Ni$_5$Al$_3$ (No. 65), nickel vacancy paired with the oxygen interstitial, Ni vacancy at Wyckoff 2a, a < b setting by PBEsol (remark: not checked against measurements; a lower pair with a displaced host atom isn't counted) → ΔE$_f$ relative to the most stable O site (Ni-rich limit set by E$_f$ = 0 for a native defect) 0.82 eV, ΔE$_f$ relative to the most stable O site (Al-rich limit set by E$_f$ = 0 for a native defect) 0.82 eV, formation energy relative to the most stable O site, at the midpoint of the chemical potential range 0.82 eV
calcium disilicide (CaSi$_2$) (No. 166), calcium vacancy paired with the oxygen interstitial, in a hole beside the vacant site by r2SCAN (remark: not checked against measurements; probably only metastable against splitting into two defects) → ΔE$_f$ relative to the most stable O site (Ca-rich limit set by E$_f$ = 0 for a native defect) 3.18 eV, ΔE$_f$ relative to the most stable O site (Si-rich limit set by E$_f$ = 0 for a native defect) 0.37 eV, formation energy relative to the most stable O site, at the midpoint of the chemical potential range 1.78 eV